[LAK on r²SCAN geometries] a-InGaZnO (In:Ga:Zn = 1:1:2), O atom (bonded to 1 In, 1 Ga and 1 Zn; 3.04 Å from the defect) at interstitial H (charge -1; as a hydroxyl; nearest metals Ga at 2.3 Å, Ga at 2.4 Å, In at 2.8 Å, In at 2.8 Å and Zn at 2.9 Å) (remark: such values missed their lab check; a learned potential made the glass; it may ionize in a larger cell; metals trap two of the electrons, and in HSE06 such forms are almost never as stable as charge +1; includes a lasting rearrangement of the glass): quadrupole coupling C_Q of ¹⁷O = 5.29 MHz
[ωB97X-D3(BJ)] the gas-phase ligand exchange Cu(P(CH3)3)(acac) + SiH2Cl2 → Cu(P(CH3)3)Cl + SiH2ClOC(CH3)(CHC(CH3)(O)), acac: acetylacetonate: activation entropy at 298 K and 1 bar (from separated reactants, singlet path) = -202.2 J/(mol K), zero-point contribution to the activation enthalpy (from separated reactants, singlet path) = 6.2 kJ/mol
[r²SCAN] NbAl3 in I4/mmm, Si on Al's site, the lowest of the inequivalent sites: Bader charge of Si = -1.50 e, magnetic moment of Si = 0 μB, relaxation volume = -3.6 Å³, shortest Si-Al distance = 2.70 Å, shortest Si-Nb distance = 2.83 Å
[r²SCAN+rVV10//rev-vdW-DF2] reaction Mo(PhEt)2* → Mo(cyclo[C(CHCH3)CHCHCHCHCH])(PhEt)* + H* on Mo(110) precovered with 4.6 H per nm², 1.75 nm² cell, PhEt: ethylbenzene (remark: the same calculation in rev-vdW-DF2 missed its lab check on clean surfaces' barriers): activation barrier from the adsorbed reactant = 0.39 eV
[r²SCAN] Ti2AlC in P63/mmc, Na on Al's site (remark: not checked against measurements; a structure wasn't relaxed in its final electronic state): solution energy (against bulk Na and bulk Al) = 2.82 eV
[PBEsol ΔSCF on r²SCAN geometries] sinoite (disilicon dinitride oxide), vanadium dopant on a Si site, charge +1, atom: Si with 1 O at 1.61 Å and 3 N at 1.71 to 1.76 Å, 3.0 Å from the defect (remark: such values missed their lab check; the frozen core may make Si's shifts 10 to 20% too large): core-level Si 2p binding-energy shift (relative to the perfect crystal) = 0.75 eV
[HSE06 ΔSCF] HfO2 on GaN(0001), Hf atom (bonded to 4 O at 2.04 to 2.15 Å and 2 N at 2.37 to 2.41 Å; 3.1 Å from the defect's centre; 0.9 Å into the amorphous HfO2 from the interface at the N face (000-1) of GaN) at an N dangling bond (backed by three Ga) (charge 0; spin moment 1 μB; 1.2 Å into the GaN from the interface at the N face (000-1) of GaN) in a stack (remark: atoms' shifts narrowly missed their lab check; one small model of the interface; the mean of any spin-split line; the frozen core made Hf's shifts 21% too large in test molecules): core-level Hf 4f binding-energy shift (relative to the mean line inside the amorphous HfO2 without the defect) = 0.17 eV
[TASK on r²SCAN geometries] InSb (F-43m) with Te on 6.25% of the Sb sites (9.0×10²⁰ cm⁻³), periodic array of neutral dopants, at the undoped r2SCAN+rVV10 lattice, no spin-orbit coupling (remark: not checked against measurements; the sampled k-points may miss some valleys): Fermi level above the conduction band edge (undoped host with as many electrons in jellium) = 1.116 eV
[CCSD(T)//ωB97X-D3(BJ)] gas-phase ion-pair formation e⁻ + TiH(vinyl)3 → Ti(vinyl)3⁺ + H⁻ + e⁻ (remark: not checked against measurements; some of this molecule's thresholds have a large triples correction): thermochemical threshold energy at 0 K = 7.97 eV
[rev-vdW-DF2] adsorbate-free monoclinic HfO2(-111), band of the symmetric C-H stretch of CH3 bonded to N (the lower in wavenumber of 2 such; 2 modes per cell) at the reacting site after the step SiMe2(NMe2)2 → SiMe2(NMe2)* + NMe2*, computational cell 1.3 nm² in area (remark: not checked against measurements; the product may have lower forms): infrared intensity (per cell, field normal to the surface) = 80 km/mol
[ωB97M-V//r²SCAN+rVV10 with a CCSD(T) cluster correction] β-Si3N4 (0001) surface with NH2 and NH densities of 6.0 and 6.0 nm⁻², respectively, reaction N-H* + Sb(NMe2)3 → N-Sb(NMe2)2* + HNMe2 (first ligand exchange), slab model with a 1.50 nm² lateral cell (remark: not checked against measurements; includes a rearrangement after desorption): desorption energy of the gaseous product = -0.51 eV
[r²SCAN+rVV10] hydroxylated hexagonal La2O3(0001), with 10.0 OH per nm², reaction O-AlMeCl* + H2O → O-AlCl(OH)* + CH4 (co-reactant's ligand exchange; following O-H* + AlMe2Cl → O-AlMeCl* + CH4; the grafted Al is bonded to one O and one OH of the surface), 1.20 nm² cell: length of the new Al-O bond in the product = 1.75 Å, length of the new H-O bond in the product = 0.96 Å
[r²SCAN with semicore states] a-InGaZnO (In:Ga:Zn = 1:4:1), In atom (bonded to 5 O at 2.04 to 2.51 Å), non-defective cell, melt-quench realization 3 (remark: such values missed their lab check, which had only other elements; a learned potential made the glass): quadrupole coupling C_Q of ¹¹⁵In = -318 MHz
[HSE06] wurtzite gallium nitride, Be in an interstitial position complexed with a Mn dopant on a Ga site (Be_i–Mn_Ga), charge +1, spin 5/2, about Cs symmetry, nucleus: Ga with 4 N at 1.91 to 1.97 Å, 3.21 Å from the atom with the most spin (remark: the isotropic part lacks core polarization): principal ⁶⁹Ga hyperfine value (smallest in size) = 11.5 MHz, principal ⁶⁹Ga hyperfine value (middle in size) = 12.1 MHz, principal ⁶⁹Ga hyperfine value (largest in size) = 14.5 MHz
[HSE06] interstitial O in amorphous In-Zn oxide (In:Zn = 1:1), at a site where it rests at charge 0 as a peroxide ion, with O bonded to Zn at 1.99 Å, Zn at 2.16 Å, In at 2.21 Å, and O bonded to Zn at 2.12 Å, Zn at 2.19 Å, In at 2.30 Å (remark: a learned potential made the glass; not checked against measurements, and a related check on crystals missed; a single hole may be bound too weakly; one site in one model; includes a lasting rearrangement of the glass): transition level below conduction band (0/-1) = 0.32 eV, transition level below conduction band (-1/-2) = 1.02 eV, transition level above valence band (-1/-2) = 1.05 eV
[DD-RSH-CAM] Mg3CdTe4 in P-43m, Pt on Mg's site, an ordered alloy (remark: spin-orbit coupling matters here, and is left out; less sure for a partly filled d or f shell): transition level above valence band (+1/0) = 0.68 eV, transition level below conduction band (+1/0) = 2.67 eV, transition level above valence band (0/-1) = 1.80 eV, transition level below conduction band (0/-1) = 1.55 eV, transition level above valence band (-1/-2) = 2.94 eV, transition level below conduction band (-1/-2) = 0.41 eV
[ωB97M-V with measured sublimation enthalpies] net reaction W(CH3)6(gas) + 12 O3(gas) → W(solid) + 6 CO2(gas) + 9 H2(gas) + 12 O2(gas) (remark: this method missed its lab check): reaction enthalpy at 298 K = -49.20 eV
[transition-state theory on HSE06-D3(BJ)//r²SCAN+rVV10 with a ωB97M-V cluster correction] H-terminated Ge(110) (one H per surface Ge atom), etch step (*Ge)(*GeH)2GeH + H2(g) → (*GeH)2GeH2 + *GeH (H2 breaking the Ge-Ge back bond), simulation box with 1.36 nm² in-plane area (remark: r2SCAN+rVV10 missed its lab check on barriers): log10 of the rate of crossing the barrier in s⁻¹ (from the gas at 1 Torr, per free site, 25 °C) = -40.0, log10 of the rate of crossing the barrier in s⁻¹ (from the gas at 1 Torr, per free site, 250 °C) = -20.7, log10 of the rate of crossing the barrier in s⁻¹ (from the gas at 1 Torr, per free site, 600 °C) = -10.4
[r²SCAN-D4//ωB97X-D3(BJ)] bimolecular oxidative-addition reaction between IrCl3(g) and CH3CH2I(g) producing Ir(C2H5)Cl3I(g) (remark: the same calculation in ωB97M-V missed its lab check on transition metals' reaction enthalpies; strong spin-orbit coupling is left out; the path may end in a higher isomer of the product): reaction enthalpy at 298 K = -98.5 kJ/mol
[r²SCAN] ruthenium in #194, Al_Ru + O_i defect complex, supercell: 96 sites, separation: 1.75 Å, shared host neighbors: none, Ru neighbors of O: 3 (remark: not checked against measurements): binding energy (positive if they attract) = 0.892 eV
[HSE06] polar Pca2₁ ZrO2 containing Pr on 12.5% of cation sites together with compensating O-site vacancies on 3.12% of O sites, fully relaxed, one Zr28Pr4O62 special quasirandom structure (SQS), single-domain, x_1 along the long axis and x_3 along P, with P referenced to fluorite (remark: not checked against measurements; the polar phase is strongly distorted): piezoelectric constant d33 = 0.2 pm/V, piezoelectric constant d31 = -1.2 pm/V, piezoelectric constant d32 = -1.4 pm/V, piezoelectric constant d15 = 2.1 pm/V, piezoelectric constant d24 = 10.6 pm/V, piezoelectric constant d33,f of a clamped film (along c) = -0.56 pm/V
[HSE06 band edges on the r²SCAN+rVV10 line-up] short-circuited NiAl(001)/Ga0.67Sc0.33N(0001)/NiAl(001) capacitor with a wurtzite film and Ni-terminated electrodes, 8 cation layers thick, ordered alloy with zigzag minority-cation chains, CsCl-type NiAl strained to match the film, abrupt interfaces, single domain (remark: this method missed its lab check): electron barrier (interface that the polarization points away from) = 2.34 eV, electron barrier (interface that the polarization points toward) = 1.93 eV, hole barrier (interface that the polarization points away from) = 1.97 eV, hole barrier (interface that the polarization points toward) = 2.38 eV
[r²SCAN] oxygen vacancy with an added hydrogen atom near the interface of Al2O3 deposited on GaN(0001), 2.7 Å inside the a-Al2O3 layer, measured from interface 1 with the Ga-face (0001) of GaN (remark: one site in one model; the passivant doesn't stay bonded at the defect; its depth differs with its charge; this method missed its lab check): O-H bond length (charge state +3) = 0.968 Å, harmonic O-H stretch wavenumber (charge state +3) = 3716 cm-1, anharmonic O-H stretch wavenumber (charge state +3) = 3541 cm-1, harmonic O-D stretch wavenumber (charge state +3) = 2705 cm-1, anharmonic O-D stretch wavenumber (charge state +3) = 2612 cm-1
[HSE06] an O vacancy near the interface of amorphous Al2O3 on bixbyite In2O3(001), 2.5 Å into the bixbyite In2O3 from interface 2, at a site bonded to 4 In (remark: one site in one model): net spin moment (charge state +1) = 1 μB, shortest distance across the vacancy, In-In (charge state +1) = 3.37 Å, largest Hirshfeld spin of one atom, on In (charge state +1) = 0.16 μB
[r²SCAN+rVV10] Ir(111)/Pca2_1-Hf0.5Zr0.5O2(111)/Ir(111) junction in short circuit, 6 cation planes thick, ordered alloy, fcc Ir strained to fit the film, abrupt single-domain model, polarization counted from cubic fluorite, with 1/2 H added for each outermost cation at its top interface, polarized toward the top interface (remark: not checked against measurements): out-of-plane electric field in the film (negative if it opposes the polarization) = -0.6 MV/cm
[CCSD(T)//ωB97X-D3(BJ)] ion-pair process e⁻ + Fe(CO)3(PH3) → [Fe(CO)2(PH3)]⁻ + [CO]⁺ + e⁻ (gas phase) (remark: not checked against measurements; some of this molecule's thresholds have a large triples correction; a ground state's spin is unsure; spin-contaminated): thermochemical threshold energy at 0 K = 14.53 eV
[HSE06 ΔSCF] 4H-SiC/SiO2 heterostructure formed on the polar faces, Si atom (bonded to 1 N at 1.78 Å and 3 C at 1.91 to 1.94 Å; bonded to the added N; 1.3 Å into the 4H-SiC from the interface at the C face (000-1) of 4H-SiC) at a C dangling bond (backed by three Si) with N in place of the C (charge 0; 0.9 Å into the 4H-SiC from the interface at the C face (000-1) of 4H-SiC) in a stack (remark: atoms' shifts narrowly missed their lab check; one small model of the interface; the frozen core made Si's shifts 12% too large in test molecules): core-level Si 2p binding-energy shift (relative to the same atom without the defect) = 0.46 eV
[r²SCAN] a-InGaZnO (In:Ga:Zn = 3:2:1), Zn atom (bonded to 4 O; 3.78 Å from the defect) at an O vacancy (charge +2; the missing O was bonded to 2 In and 1 Ga; nearest metals Ga at 2.3 Å, In at 2.5 Å, In at 2.6 Å, Zn at 2.9 Å and In at 3.1 Å) (remark: not checked against measurements; a learned potential made the glass; without the cell's charged background, about 0.2 eV higher per unit of positive charge; with the core hole its sign may differ): initial-state Zn 1s binding-energy shift (relative to its element's mean in the defect-free film) = 0.27 eV, initial-state Zn 1s binding-energy shift (relative to the same atom without the defect) = 0.05 eV
[r²SCAN+rVV10] borophosphosilicate glass (Si28B6P4O75, B:P:Si = 3:2:14), reaction B-O + HBr → B-Br + H-O of one molecule with one B-O bond, averaged over 3 representative bonds (remark: this method missed its lab check on reaction energies; the glass is a bond-switching model; at some sites the attacked bond doesn't fully break): reaction energy (from the free gas and the empty glass, negative if favourable) = 0.68 eV
[r²SCAN+rVV10] fluorinated wurtzite ZnO (10-10) surface with an F coverage of 11.9 nm⁻², ligand transfer F* + Al(NMe2)3 → NMe2* + AlF(NMe2)2, which hands NMe2 to a top Zn atom (originally bonded to 4 F and 1 O), periodic surface cell, 1.34 nm² in area (remark: not checked against measurements; its electronic state is in doubt; the surface is metastable, as it has a lower form): adsorption energy before reaction (negative if bound) = -2.54 eV, reaction energy (from the separated reactants to the adsorbed products, before desorption) = -2.77 eV, desorption energy of the gaseous product = 1.69 eV
[r²SCAN] a-InGaZnO (In:Ga:Zn = 1:2:1), O atom (bonded to 2 Ga and 2 Zn; 3.07 Å from the defect) at an O vacancy holding two H (charge +2; as one H on metal and a hydroxyl; the missing O was bonded to 2 Ga and 1 Zn; nearest metals Ga at 1.6 Å, Zn at 2.7 Å, Ga at 2.8 Å, Ga at 2.8 Å and Ga at 3.1 Å) (remark: not checked against measurements; a learned potential made the glass; without the cell's charged background, about 0.2 eV higher per unit of positive charge; with the core hole its sign may differ): initial-state O 1s binding-energy shift (relative to its element's mean in the defect-free film) = 0.19 eV, initial-state O 1s binding-energy shift (relative to the same atom without the defect) = 0.03 eV
[RPBE//r²SCAN+rVV10] bare GaAs(110), reaction Ti(NMe2)4 → Ti(NMe2)3* + NMe2* (dissociative adsorption), 1.35 nm² cell (remark: r2SCAN+rVV10 missed its lab check on barriers; a higher saddle may lie on the way; the saddle covers only a later part of the step; the saddle may be that of another motion): activation barrier (from the adsorbed state) = 0.06 eV, transition-state energy (relative to the separated reactants) = 1.33 eV, overall barrier (largest rise from any state to a later one) = 1.33 eV